Computed values

Rb substituting for Ba in Ba2OsInO6 (space group Fm-3m) (1 in 6) was studied in HSE06 hybrid DFT (remark: not the ground state), where its theoretical largest spacing between adjacent energy levels near the Fermi level equals 1.567 eV, its theoretical energy gap between occupied and unoccupied states equals 0.000 eV, its total spin moment per cell equals 8 Bohr magnetons and its largest local magnetic moment (spin contribution) equals 1.579 Bohr magnetons.
Within DFT (PBEsol), a film with its surfaces parallel to the (11-20) planes of CaAuAs (ca. 11 Å thick, in the ordered crystal's own setting, outermost As sites occupied by Bi) (remark: doubtful) is found to have a work function Φ of 3.69 eV.
SrCuMnSe<sub>3</sub> (space group #63) was studied in r2SCAN meta-GGA, where its unit cell dimension a equals 3.980 Å, its lattice constant b equals 13.27 Å, its lattice parameter c equals 9.937 Å, its density ρ equals 5.607 g/cm^3, its mean distance to the closest neighbouring atom equals 2.571 Å and its minimum interatomic distance equals 2.407 Å.
The (110) face of YSO (space group #64) (slab thickness = 5.1 Å) was studied in HSE06 hybrid DFT, where its ionization potential equals 5.40 eV.
Within r2SCAN meta-GGA, the (100) face of CaCo<sub>2</sub>As<sub>2</sub> (space group #129) (slab thickness = 8.1 Å) (remark: doubtful: it includes the strain energy of another functional's geometry) is found to have a surface formation energy of 0.97 J/m2.
A substitutional germanium impurity at the indium site (Ge<sub>In</sub>) in La<sub>3</sub>InO (space group #166) (substituted fraction x = 1/7) was studied in HSE06 hybrid DFT, where its substitution energy equals 0.23 eV.
Neutral hydrogen at an interstitial site (H<sub>i</sub>) in Zr<sub>5</sub>C<sub>3</sub>N<sub>2</sub> (space group #166) (40-atom supercell) was studied in OFR2, where its average DOS within approximately ±0.4 eV of the Fermi level equals 0.239 states/eV per atom.
A substitutional tungsten impurity at the molybdenum site (W<sub>Mo</sub>) (site 1 of 2) in ZrTaMo<sub>2</sub>S<sub>8</sub> (space group #25) (substituted fraction x = 1/4) was studied in GFN1-xTB (tight binding) (remark: doubtful: it relaxed to a cell whose proportions differ from the given one's by over 8%), where its average DOS within approximately ±0.4 eV of the Fermi level equals 0.585 states/eV per atom.